When rhombohedral Bi (R-3m) is calculated with DFT (PBEsol), the highest Gamma-point phonon wavenumber of the calculated cell is 96.66 cm⁻¹.
We ran MACE-MPA-0 (machine-learned potential) on iron (I4/mmm, tetragonal) (+2.4% uniaxial strain along [001]) and found that its highest Gamma-point phonon wavenumber of the calculated cell is 115.2 cm⁻¹.
We ran DFT (PBEsol) on AgNaO (P4/mmm, tetragonal) and found that its highest Gamma-point phonon wavenumber of the calculated cell is 618.6 cm⁻¹, its G_Hill is 34.66 GPa, its Young's modulus (Voigt–Reuss–Hill average) is 87.90 GPa, its Voigt-Reuss-Hill Poisson ratio ν_VRH is 0.268, its isotropic aggregate VP is 4.545 km s⁻¹ and its S-wave velocity of the polycrystalline material is 2.559 km s⁻¹.
We ran SevenNet-0 (machine-learned potential) on Sr2RuSnO6 (P4/mcc) and found that its highest Gamma-point phonon wavenumber of the calculated cell is 709.4 cm⁻¹ and its ΔE vs. I4/m order is -8.956 meV per atom.
When Ga2Si2O7 (C2/c, monoclinic) is calculated with DFT (PBEsol), the highest Gamma-point phonon wavenumber of the calculated cell is 1099 cm⁻¹.
When MgCoO2 (Pmmm, orthorhombic) is calculated with SevenNet-l3i5 (machine-learned potential), the highest Gamma-point phonon wavenumber of the calculated cell is 469.6 cm⁻¹.
We ran MACE-MPA-0 (machine-learned potential) on CsRbSnI6 (P4_2/mmc, tetragonal) and found that its highest Gamma-point phonon wavenumber of the calculated cell is 148.6 cm⁻¹.
We ran DFT (PBE) on silver ferrite (Cmcm, orthorhombic) (+1% uniaxial strain along [100]) and found that its highest Gamma-point phonon wavenumber of the calculated cell is 565.3 cm⁻¹, its largest atomic spin magnetic moment is 3.607 Bohr magnetons and its strain energy per atom is 0.501 meV per atom.
When zinc-blende CdS (F-43m) is calculated with DFT (PBEsol), the highest Gamma-point phonon wavenumber of the calculated cell is 285.0 cm⁻¹.
We ran MACE-MPA-0 (machine-learned potential) on CaSnO2 (Pmma, orthorhombic) and found that its highest Gamma-point phonon wavenumber of the calculated cell is 381.1 cm⁻¹.
When face-centered tetragonal indium is calculated with DFT (PBEsol), the highest Gamma-point phonon wavenumber of the calculated cell is 95.31 cm⁻¹.
We ran MACE-MPA-0 (machine-learned potential) on antimony (P4/mmm, tetragonal) and found that its highest Gamma-point phonon wavenumber of the calculated cell is 44.43 cm⁻¹.
We ran SevenNet-0 (machine-learned potential) on a sheet of germanium monoxide and found that its highest Gamma-point phonon wavenumber of the calculated cell is 521.8 cm⁻¹.
When cubic perovskite KNiF3 (Pm-3m) (-1.5% biaxial strain in the (001) plane) is calculated with DFT (PBE), the highest Gamma-point phonon wavenumber of the calculated cell is 479.2 cm⁻¹, the largest atomic spin magnetic moment is 1.545 Bohr magnetons, the strain energy per atom is 3.047 meV per atom and the average in-plane stress (σxx + σyy)/2 (tensile > 0) is -2.530 GPa. In the lab, unstrained KNiF3 (cubic, Pm-3m) shows an ordered moment of 2.2 μB (for Ni, 4.2 K).
When silver sulphide (P4_32_12, tetragonal) is calculated with r2SCAN meta-GGA, the highest Gamma-point phonon wavenumber of the calculated cell is 266.0 cm⁻¹.
We ran MACE-MPA-0 (machine-learned potential) on manganese selenide (I-4m2, tetragonal) (-1% biaxial strain in the (110) plane) and found that its highest Gamma-point phonon wavenumber of the calculated cell is 180.8 cm⁻¹.
When AgAuSb (P4/nmm, tetragonal) is calculated with PET-OMat-S (machine-learned potential), the highest Gamma-point phonon wavenumber of the calculated cell is 126.7 cm⁻¹.
We ran MACE-MPA-0 (machine-learned potential) on MnNiS2 (Imma, orthorhombic) and found that its highest Gamma-point phonon wavenumber of the calculated cell is 247.7 cm⁻¹ and its ΔE vs. R-3m order is -7.428 meV per atom.
When Ge2Au2Te5 (P3m1, trigonal) (P3m1 order with 14% unlike pairs) is calculated with PET-MAD-S 1.6 (machine-learned potential), the highest Gamma-point phonon wavenumber of the calculated cell is 200.2 cm⁻¹ and the E_rel (reference: P-3m1 ordering, 29% unlike pairs) is -22.09 meV per atom.
When Sr2HfZrO6 (Pmna, orthorhombic) is calculated with SevenNet-l3i5 (machine-learned potential), the highest Gamma-point phonon wavenumber of the calculated cell is 788.1 cm⁻¹ and the ΔE vs. C2/m order is 1.595 meV per atom.
When MgMnSe2 (P-4m2, tetragonal) (at 0.5 GPa) is calculated with DFT (PBE), the highest Gamma-point phonon wavenumber of the calculated cell is 283.1 cm⁻¹ and the largest atomic spin magnetic moment is 4.057 Bohr magnetons.
When TlInTe5 (C2, monoclinic) is calculated with MACE-MPA-0 (machine-learned potential), the highest Gamma-point phonon wavenumber of the calculated cell is 166.0 cm⁻¹ and the E_rel (reference: I-4 ordering, 100% unlike pairs) is -4.138 meV per atom.
We ran DFT-LDA on tin monosulfide (Pmn2_1, orthorhombic) (remark: doubtful) and found that its highest Gamma-point phonon wavenumber of the calculated cell is 119.9 cm⁻¹.
When Au2ZnSnSe4 (Ama2, orthorhombic) is calculated with PET-OMAD-S (machine-learned potential), the highest Gamma-point phonon wavenumber of the calculated cell is 228.9 cm⁻¹ and the ΔE vs. I-4 order is 44.48 meV per atom.
We ran PET-OMat-S (machine-learned potential) on γ-vanadium dihydride (Fm-3m, cubic) and found that its highest Gamma-point phonon wavenumber of the calculated cell is 1367 cm⁻¹.
We ran MACE-MPA-0 (machine-learned potential) on MgAl2HfO6 (Pmma, orthorhombic) (Pmma order with 67% unlike pairs) and found that its highest Gamma-point phonon wavenumber of the calculated cell is 752.3 cm⁻¹ and its ΔE vs. Imm2 order is 11.09 meV per atom.
We ran PET-OMAD-S (machine-learned potential) on YSc2AlN4 (Cccm, orthorhombic) and found that its highest Gamma-point phonon wavenumber of the calculated cell is 692.8 cm⁻¹ and its ΔE vs. I4/mmm order is 21.87 meV per atom.
When SrLa (Cmmm, orthorhombic) is calculated with DFT (PBEsol), the highest Gamma-point phonon wavenumber of the calculated cell is 100.7 cm⁻¹.
We ran WC on a sheet of lead(II) oxide (on the lattice of SnO) and found that its highest Gamma-point phonon wavenumber of the calculated cell is 522.4 cm⁻¹.
When PbCdTe2 (Imma, orthorhombic) is calculated with PET-MAD-S 1.6 (machine-learned potential), the highest Gamma-point phonon wavenumber of the calculated cell is 125.2 cm⁻¹ and the ΔE vs. R-3m order is 17.42 meV per atom.
We ran rVV10 on magnesium chloride (C2/m, monoclinic) (on the lattice of CoCl2) and found that its highest Gamma-point phonon wavenumber of the calculated cell is 368.2 cm⁻¹.
When RbNb2O5 (Cmmm) is calculated with SevenNet-0 (machine-learned potential), the highest Gamma-point phonon wavenumber of the calculated cell is 431.8 cm⁻¹.